First-principles data

MACE-MPA-0 (machine-learned potential) run on Ga5Co2Sr (100) surface (space group No. 71), 5.9 Å film finished: specific surface energy = 1.0 J m⁻²